Calculated properties

r2SCAN meta-GGA run on MnRuAs2 (P21/m) finished: volume = 16.1 Å³/atom
r²SCAN+rVV10 run on Nb2 S1 Se2(10-1) (P21/m) finished: work function = 4.84 eV
r2SCAN meta-GGA run on In8 La1 Sc7 Se16(001) (C2/m) finished: surface energy = 0.10 J/m2
r2SCAN meta-GGA run on Pb1 S4 Tm2 (Pnma) finished: density = 6.71 g/cm³, energy above competing phases = -9 meV/atom